Computed values

NbRh3 (P6_3/mmc) (after r2SCAN structural relaxation) was studied in HSE06, where its (ρ₀λ)_a, constant mean free path equals 10.4 ×10⁻¹⁶ Ω m², its (ρ₀λ)_c, constant mean free path equals 8.15 ×10⁻¹⁶ Ω m² and its constant-mean-free-path ρλ (harmonic mean over the three principal axes) equals 9.52 ×10⁻¹⁶ Ω m².
Ni2Ga3 (P-3m1) was studied in HSE06 (remark: not checked against measurements), where its (ρ₀λ)_a, constant mean free path equals 11.2 ×10⁻¹⁶ Ω m², its (ρ₀λ)_c, constant mean free path equals 17.0 ×10⁻¹⁶ Ω m² and its (ρ₀λ)_avg, average over transport directions, constant mean free path equals 12.6 ×10⁻¹⁶ Ω m².
Within PBEsol, B2 ScPd (after r2SCAN structural relaxation) is found to have a ρλ at constant λ of 7.80 ×10⁻¹⁶ Ω m².
Ni3Sn-type MoRh3 (after r2SCAN structural relaxation) was studied in PBEsol, where its (ρ₀λ)_a, constant mean free path equals 9.70 ×10⁻¹⁶ Ω m², its (ρ₀λ)_c, constant mean free path equals 7.85 ×10⁻¹⁶ Ω m² and its constant-mean-free-path ρλ (harmonic mean over the three principal axes) equals 8.99 ×10⁻¹⁶ Ω m².
Within r2SCAN + spin-orbit coupling, LuB12 (Fm-3m) (r2SCAN structure) is found to have a ρλ at constant λ of 18.4 ×10⁻¹⁶ Ω m².
Pd5ZnP (P4/mmm) (after r2SCAN structural relaxation) was studied in HSE06, where its (ρ₀λ)_a, constant mean free path equals 17.9 ×10⁻¹⁶ Ω m², its (ρ₀λ)_c, constant mean free path equals 13.0 ×10⁻¹⁶ Ω m² and its constant-mean-free-path ρλ (harmonic mean over the three principal axes) equals 15.9 ×10⁻¹⁶ Ω m².
delta-TaN (Fm-3m) (after r2SCAN structural relaxation) was studied in r2SCAN + spin-orbit coupling (remark: the lattice has imaginary phonons at 295 K in one or more functionals), where its ρλ at constant λ equals 4.92 ×10⁻¹⁶ Ω m².
L10 PdZn was studied in TASK (remark: not checked against measurements), where its (ρ₀λ)_a, constant mean free path equals 14.3 ×10⁻¹⁶ Ω m², its (ρ₀λ)_c, constant mean free path equals 7.32 ×10⁻¹⁶ Ω m² and its (ρ₀λ)_avg, average over transport directions, constant mean free path equals 10.9 ×10⁻¹⁶ Ω m².
Ca5Ir (Pnma) (r2SCAN structure, axes c < a < b) was studied in HSE06, where its (ρ₀λ)_a, constant mean free path equals 28.8 ×10⁻¹⁶ Ω m², its ρ₀λ product along b (constant mean free path approximation) equals 28.5 ×10⁻¹⁶ Ω m², its (ρ₀λ)_c, constant mean free path equals 28.2 ×10⁻¹⁶ Ω m² and its constant-mean-free-path ρλ (harmonic mean over the three principal axes) equals 28.5 ×10⁻¹⁶ Ω m².
Ba3Ga2Al3 (P6_3/mmc) (after r2SCAN structural relaxation) was studied in r2SCAN, where its (ρ₀λ)_a, constant mean free path equals 32.1 ×10⁻¹⁶ Ω m², its (ρ₀λ)_c, constant mean free path equals 28.8 ×10⁻¹⁶ Ω m² and its constant-mean-free-path ρλ (harmonic mean over the three principal axes) equals 30.9 ×10⁻¹⁶ Ω m².
Hf5Ge3 (P6_3/mcm) (after r2SCAN structural relaxation) was studied in LAK, where its (ρ₀λ)_a, constant mean free path equals 31.0 ×10⁻¹⁶ Ω m², its (ρ₀λ)_c, constant mean free path equals 15.9 ×10⁻¹⁶ Ω m² and its constant-mean-free-path ρλ (harmonic mean over the three principal axes) equals 23.5 ×10⁻¹⁶ Ω m².
C15 Al2Ca (Fd-3m) (after r2SCAN structural relaxation) was studied in PBEsol, where its ρλ at constant λ equals 11.4 ×10⁻¹⁶ Ω m².
Nb5Pt3O (P63/mcm) (r2SCAN structure) was studied in LAK, where its (ρ₀λ)_a, constant mean free path equals 24.7 ×10⁻¹⁶ Ω m², its (ρ₀λ)_c, constant mean free path equals 12.5 ×10⁻¹⁶ Ω m² and its constant-mean-free-path ρλ (harmonic mean over the three principal axes) equals 18.7 ×10⁻¹⁶ Ω m².
Within r2SCAN + spin-orbit coupling, SrNiSi3 (I4mm) (after r2SCAN structural relaxation) is found to have a (ρ₀λ)_a, constant mean free path of 13.3 ×10⁻¹⁶ Ω m², a (ρ₀λ)_c, constant mean free path of 22.3 ×10⁻¹⁶ Ω m² and a constant-mean-free-path ρλ (harmonic mean over the three principal axes) of 15.3 ×10⁻¹⁶ Ω m².
BaRh2Ge2 (I4/mmm) (after r2SCAN structural relaxation) was studied in PBEsol, where its (ρ₀λ)_a, constant mean free path equals 35.6 ×10⁻¹⁶ Ω m², its (ρ₀λ)_c, constant mean free path equals 23.5 ×10⁻¹⁶ Ω m² and its constant-mean-free-path ρλ (harmonic mean over the three principal axes) equals 30.4 ×10⁻¹⁶ Ω m².
SrAu2Ge2 (I4/mmm) (r2SCAN structure) was studied in HSE06, where its (ρ₀λ)_a, constant mean free path equals 17.6 ×10⁻¹⁶ Ω m², its (ρ₀λ)_c, constant mean free path equals 10.9 ×10⁻¹⁶ Ω m² and its constant-mean-free-path ρλ (harmonic mean over the three principal axes) equals 14.6 ×10⁻¹⁶ Ω m².
Mo5Ge3 (I4/mcm) (after r2SCAN structural relaxation) was studied in r2SCAN, where its (ρ₀λ)_a, constant mean free path equals 18.6 ×10⁻¹⁶ Ω m², its (ρ₀λ)_c, constant mean free path equals 14.2 ×10⁻¹⁶ Ω m² and its constant-mean-free-path ρλ (harmonic mean over the three principal axes) equals 16.8 ×10⁻¹⁶ Ω m².
LaZn2Al2 (I4/mmm) (after r2SCAN structural relaxation) was studied in LAK, where its (ρ₀λ)_a, constant mean free path equals 15.5 ×10⁻¹⁶ Ω m², its (ρ₀λ)_c, constant mean free path equals 22.2 ×10⁻¹⁶ Ω m² and its constant-mean-free-path ρλ (harmonic mean over the three principal axes) equals 17.3 ×10⁻¹⁶ Ω m².
Within r2SCAN, MoAl5 (P6_322) (after r2SCAN structural relaxation) is found to have a (ρ₀λ)_a, constant mean free path of 24.0 ×10⁻¹⁶ Ω m², a (ρ₀λ)_c, constant mean free path of 28.9 ×10⁻¹⁶ Ω m² and a constant-mean-free-path ρλ (harmonic mean over the three principal axes) of 25.4 ×10⁻¹⁶ Ω m².
Within LAK, AlB2-type YB2 (after r2SCAN structural relaxation) is found to have a (ρ₀λ)_a, constant mean free path of 11.6 ×10⁻¹⁶ Ω m², a (ρ₀λ)_c, constant mean free path of 15.5 ×10⁻¹⁶ Ω m² and a constant-mean-free-path ρλ (harmonic mean over the three principal axes) of 12.7 ×10⁻¹⁶ Ω m².
Within LAK, fcc Al (after r2SCAN structural relaxation) is found to have a ρλ at constant λ of 5.43 ×10⁻¹⁶ Ω m².
Within r2SCAN + spin-orbit coupling, Hf2In5 (P4/mbm) (after r2SCAN structural relaxation) is found to have a (ρ₀λ)_a, constant mean free path of 49.2 ×10⁻¹⁶ Ω m², a (ρ₀λ)_c, constant mean free path of 10.4 ×10⁻¹⁶ Ω m² and a constant-mean-free-path ρλ (harmonic mean over the three principal axes) of 22.0 ×10⁻¹⁶ Ω m².
Pd5AlI2 (I4/mmm) (r2SCAN structure) was studied in r2SCAN (remark: without dispersion, so weakly bound layers or chains may lie too far apart), where its (ρ₀λ)_a, constant mean free path equals 30.1 ×10⁻¹⁶ Ω m², its (ρ₀λ)_c, constant mean free path equals 223 ×10⁻¹⁶ Ω m² and its constant-mean-free-path ρλ (harmonic mean over the three principal axes) equals 42.3 ×10⁻¹⁶ Ω m².
L12 ZrIr3 (Pm-3m) (after r2SCAN structural relaxation) was studied in HSE06, where its ρλ at constant λ equals 9.41 ×10⁻¹⁶ Ω m².
Within PBEsol, MgNi3B2 (P6422) (r2SCAN structure) is found to have a (ρ₀λ)_a, constant mean free path of 51.3 ×10⁻¹⁶ Ω m², a (ρ₀λ)_c, constant mean free path of 26.8 ×10⁻¹⁶ Ω m² and a constant-mean-free-path ρλ (harmonic mean over the three principal axes) of 39.4 ×10⁻¹⁶ Ω m².
Within HSE06, hcp Cs (after r2SCAN structural relaxation) is found to have a (ρ₀λ)_a, constant mean free path of 32.3 ×10⁻¹⁶ Ω m², a (ρ₀λ)_c, constant mean free path of 31.7 ×10⁻¹⁶ Ω m² and a constant-mean-free-path ρλ (harmonic mean over the three principal axes) of 32.1 ×10⁻¹⁶ Ω m².
Within HSE06, NaCu4S4 (P-3m1) (r2SCAN structure) is found to have a (ρ₀λ)_a, constant mean free path of 18.8 ×10⁻¹⁶ Ω m², a (ρ₀λ)_c, constant mean free path of 2920 ×10⁻¹⁶ Ω m² and a constant-mean-free-path ρλ (harmonic mean over the three principal axes) of 28.1 ×10⁻¹⁶ Ω m².
Ca6Cu2Sn7 (C2/m) (r2SCAN-relaxed structure, b < c < a) was studied in PBEsol, where its constant-mean-free-path ρλ (harmonic mean over the three principal axes) equals 28.7 ×10⁻¹⁶ Ω m².
CaCu5 (P6/mmm) was studied in r2SCAN + spin-orbit coupling (remark: not checked against measurements), where its (ρ₀λ)_a, constant mean free path equals 12.5 ×10⁻¹⁶ Ω m², its (ρ₀λ)_c, constant mean free path equals 6.70 ×10⁻¹⁶ Ω m² and its (ρ₀λ)_avg, average over transport directions, constant mean free path equals 9.70 ×10⁻¹⁶ Ω m².
Within LAK, L21 Cu2ZrAl (remark: not checked against measurements) is found to have a ρλ at constant λ of 12.4 ×10⁻¹⁶ Ω m².
Within HSE06, Nb4NiSi (P4/mcc) (after r2SCAN structural relaxation) is found to have a (ρ₀λ)_a, constant mean free path of 25.9 ×10⁻¹⁶ Ω m², a (ρ₀λ)_c, constant mean free path of 13.9 ×10⁻¹⁶ Ω m² and a constant-mean-free-path ρλ (harmonic mean over the three principal axes) of 20.1 ×10⁻¹⁶ Ω m².
Within HSE06, Zr3Ga5 (Cmcm) (r2SCAN cell and atomic positions, with c > a > b) is found to have a (ρ₀λ)_a, constant mean free path of 25.5 ×10⁻¹⁶ Ω m², a ρ₀λ product along b (constant mean free path approximation) of 25.3 ×10⁻¹⁶ Ω m², a (ρ₀λ)_c, constant mean free path of 20.5 ×10⁻¹⁶ Ω m² and a constant-mean-free-path ρλ (harmonic mean over the three principal axes) of 23.5 ×10⁻¹⁶ Ω m².